First-principles data

| Crystal | Symmetry | Functional | Result |
|---|---|---|---|
| Ba3Pd3Zn8 | Immm | r2SCAN | calculated band gap 0.0 eV |
| ordered PbSe₀.₂₅S₀.₇₅ | Cmmm | HSE06 | calculated least direct gap 0.71 eV; calculated band gap with spin-orbit coupling 0.19 eV; calculated least direct gap with spin-orbit coupling 0.19 eV |
| Gd₃Ru₄Si₁₂ | Cmce | r2SCAN | log moment slope with log volume 0.01; hydrostatic bulk modulus 153 GPa |
| CsK2NpO5 | Immm | r2SCAN | nearest neighbours (Np–O) 1.94 Å; nearest neighbours (K–O) 2.70 Å; nearest neighbours (Cs–O) 3.23 Å |
| Ba₈AgAu₅ | I4̄ | r2SCAN | states at the Fermi level per eV per atom of its element (Ba 5d) 1.15; states at the Fermi level per eV per atom of its element (Ag 4d) 0.039; states at the Fermi level per eV per atom of its element (Au 5d) 0.051 |
| Y₃PtIn₅ | P6̄2m | r2SCAN | field gradient Vzz (Y) 2.73 ×10²¹ V/m²; field gradient's asymmetry (Y) 0.83 |
| Ta4CoZn | P4/mcc | r2SCAN | electrons per atom (filled shells, Ta 5d) 4.1; band centre from the Fermi level (filled shells, Ta 5d) -2.01 eV; electrons per atom (filled shells, Co 3d) 7.8; band centre from the Fermi level (filled shells, Co 3d) -2.34 eV; electrons per atom (filled shells, Zn 3d) 9.9; band centre from the Fermi level (filled shells, Zn 3d) -7.36 eV |
| CrRhGeO₆ | P4₂nm | r2SCAN+U | plasma frequency 0.53 eV; rms Fermi velocity 1.41 ×10⁵ m/s; resistivity times mean free path 276 ×10⁻¹⁶ Ω m²; lowest plasma frequency 0.23 eV; highest plasma frequency 0.63 eV; resistivity times mean free path along best axis 202 ×10⁻¹⁶ Ω m² |
| Ba2PuNbO6 | C2/m | HSE06 | calculated least direct gap 1.76 eV |
| Ba₄ZnSn | C2/c | r2SCAN | magnetisation 0.041 T; spin polarisation at Fermi level -38 % |
| Mg2Zr3NiIr2Al | Amm2 | r2SCAN | reflectance (450 nm) 51 %; reflectance (550 nm) 57 %; reflectance (633 nm) 58 %; reflectance (650 nm) 59 % |
| LiAgSnBr4 | Imma | r2SCAN+SOC | valence spin splitting 0.00 meV; valence spin splitting coefficient α 0.00 eV Å; conduction spin splitting 0.00 meV; conduction spin splitting coefficient α 0.00 eV Å |
| ScMn₂GeC | Cmcm | r2SCAN | bulk modulus 107 GPa |
| CaSn(AsO₄)₂ | C2/m | r2SCAN | energy above hull 36 meV/atom; cohesive energy 4.70 eV/atom; density 4.46 g/cm³; formation energy with spin-orbit coupling -1.879 eV/atom |
| Tl₂HfBr₄Cl₂ | C2/m | r2SCAN+rVV10 | energy above hull 0.0 meV/atom; cohesive energy 3.74 eV/atom; density 6.05 g/cm³; formation energy with spin-orbit coupling -1.476 eV/atom |
| Sc4Fe7Ge6 | Im-3m | r2SCAN | quadrupole coupling size (Ge) 22.4 MHz; highest NQR line (Ge) 3.73 MHz |
| K₂Zr(IO₃)₆ | R3̄ | r2SCAN | mean Bader basin volume (K) 20.1 Å³; mean Bader basin volume (Zr) 10.1 Å³; mean Bader basin volume (I) 16.8 Å³; mean Bader basin volume (O) 15.8 Å³ |
| Sr₄FeSbO₈ | Cmmm | r2SCAN+U | bulk modulus 123 GPa |
| Np₂O₅Cl₄ | P1̄ | r2SCAN+rVV10 | electron density of states mass 42 m_e; effective density of conduction states at 300 K 6.7e+21 per cm³; distance to the next conduction band 0.00 eV; hole mass 5.5 m_e; hole density of states mass 7.4 m_e; effective density of valence states at 300 K 5e+20 per cm³ |
| Ba₂ZnSbO₆ | Fm3̄m | HSE06 | calculated gap of one spin 3.85 eV |
| tetragonal La₂CoO₄ | I4/mmm | r2SCAN+U | quadrupole coupling size (Co) 114 MHz; highest NQR line (Co) 24.5 MHz |
| NaLi2YSb2 | P-3m1 | r2SCAN | volume 23 Å³ per atom |
| Zr2TiS6 | C2/m | r2SCAN+rVV10 | energy above hull 19 meV/atom; cohesive energy 5.61 eV/atom; density 3.59 g/cm³ |
| SrAuZnSi₂ | I4̄m2 | r2SCAN | elastic constant (C11) 151 GPa; elastic constant (C12) 38.5 GPa; elastic constant (C13) 56.9 GPa; elastic constant (C33) 167 GPa; elastic constant (C44) 58.6 GPa; elastic constant (C66) 36.6 GPa |